First-principles data

r²SCAN+U+rVV10 predicts that TlFeBr4 (space group Pnna) has a bulk modulus of 15 GPa.